First-principles data

At the PBEsol level, the (0001) surface of hcp Sn [P63/mmc] (10.6 Å film) shows a surface energy γ of 0.4 J m⁻². Experiment gives Sn (I41/amd) a mean surface energy of 0.685 J/m² (in Sn vapour, wire stretching).
At the PBEsol level, the (010) surface of ordered Sc<sub>0.6</sub>Ga<sub>0.2</sub>Al<sub>0.2</sub>N [Imm2] (slab thickness = 4.4 Å) shows a surface energy γ of 1.1 J m⁻².
According to r²SCAN+rVV10, the (010) surface of Pt<sub>5</sub>NiGe<sub>3</sub> [Amm2] (slab thickness = 17.3 Å) has a surface energy γ of 1.6 J m⁻².
According to SG4, the (110) surface of MgInBi [F-43m] (slab thickness = 5.0 Å) has a surface energy γ of 0.5 J m⁻².